Computed values

compound & space group & system & method & result \\
\hline
HgRbSbSe$_{3}$ & P2$_{1}$/c & (001) face, 12.6 Å film & DFT-HSE06 & mean nearest-neighbour (NN) spacing 2.676 angstrom; film thickness (nucleus to nucleus) 13.18 angstrom; closest atom–atom distance 2.401 angstrom \\
Ir$_{2}$V & I4$_{1}$/amd & (001) face, 11.5 Å film & DFT-r2SCAN & mean nearest-neighbour (NN) spacing 2.646 angstrom; film thickness (nucleus to nucleus) 9.533 angstrom; closest atom–atom distance 2.621 angstrom \\
Cl$_{6}$PoRb$_{2}$ & I4/m & (101) face, 17.9 Å film & DFT-HSE06 & mean nearest-neighbour (NN) spacing 2.773 angstrom; film thickness (nucleus to nucleus) 15.22 angstrom; closest atom–atom distance 2.579 angstrom \\
Y2Al & Pnma & (010) surface, 10.1 Å film & DFT-r2SCAN & mean nearest-neighbour (NN) spacing 3.091 angstrom; film thickness (nucleus to nucleus) 8.015 angstrom; closest atom–atom distance 3.001 angstrom \\
Cu$_{4}$MoPt$_{5}$ & P4/mmm & (110) face, 5.8 Å film & DFT-r2SCAN & mean nearest-neighbour (NN) spacing 2.617 angstrom; film thickness (nucleus to nucleus) 3.971 angstrom; closest atom–atom distance 2.583 angstrom \\
Sc2N & - & (001) film, about 7 Å thick, with Ga for the outermost Sc & DFT-PBEsol & mean nearest-neighbour (NN) spacing 2.198 angstrom; thickness t measured between outermost atomic centres 4.602 angstrom; nearest-neighbor distance between a substituted site and the rest of the film 2.261 angstrom \\
BiFS & P6$_{3}$mc & (11$\bar{2}$0) face, 6.0 Å film & DFT-HSE06 & mean nearest-neighbour (NN) spacing 2.328 angstrom; film thickness (nucleus to nucleus) 4.481 angstrom; closest atom–atom distance 2.092 angstrom \\
AgInSeTe & Cc & (010) face, 8.8 Å film & DFT-HSE06 & mean nearest-neighbour (NN) spacing 2.653 angstrom; film thickness (nucleus to nucleus) 7.715 angstrom; closest atom–atom distance 2.586 angstrom \\
Cu$_{2}$Ni$_{2}$Ru & R$\bar{3}$m & (11$\bar{2}$0) face, 8.9 Å film & DFT-PBEsol & mean nearest-neighbour (NN) spacing 2.436 angstrom; film thickness (nucleus to nucleus) 7.560 angstrom; closest atom–atom distance 2.401 angstrom \\
O$_{2}$Sr & - & slab cut parallel to the (100) plane, about 10 Å thick, with S for the outermost O & DFT-PBEsol & mean nearest-neighbour (NN) spacing 1.904 angstrom; thickness t measured between outermost atomic centres 9.828 angstrom; nearest-neighbor distance between a substituted site and the rest of the film 1.775 angstrom \\
As$_{2}$CdNa$_{4}$ & R$\bar{3}$m & (11$\bar{2}$0) face, 12.8 Å film & DFT-HSE06 & mean nearest-neighbour (NN) spacing 2.735 angstrom; film thickness (nucleus to nucleus) 10.43 angstrom; closest atom–atom distance 2.487 angstrom \\
AsBa$_{2}$Pd$_{6}$Si & R$\bar{3}$m & (10$\bar{1}$0) face, 7.7 Å film & DFT-r2SCAN & mean nearest-neighbour (NN) spacing 2.538 angstrom; film thickness (nucleus to nucleus) 6.935 angstrom; closest atom–atom distance 2.339 angstrom \\